Simulation summary

compound	system	functional	remark	total spin moment in charge state +3 [μ_B]	shortest bond length of the S atom, to O, charge state +3 [Å]	partial charge of the sulfur atom from intrinsic atomic orbitals, charge state +3 [e]	Hirshfeld spin on the main spin-bearing atom, S, q = +3 [μ_B]
an O vacancy with added S near the interface of amorphous SiO2 on amorphous InGaZnO4 (model 2)	1.3 Å into the amorphous InGaZnO4 from interface 2	HSE06	one site in one model; its depth differs with its charge	1	1.594	0.51	0.50